DFT results

A Si atom (bonded to 2 H, and to O of the surface) of intact adsorbed SiH2 on SiO₂(101) (α-cristobalite, single SiOH: 4.9 nm⁻²) (adsorbate coverage of 0.61 per nm²) was studied in r2SCAN on r2SCAN+rVV10 geometries (remark: at best metastable, as a reacted form is lower), where its Bader charge on Si in the ground state equals 1.44 e, its net Bader charge of the core-ionized silicon atom, core-hole charge included equals 1.22 e and its core-hole-induced increase in the adsorbate's Bader electron count (overestimates CT) equals 0.34.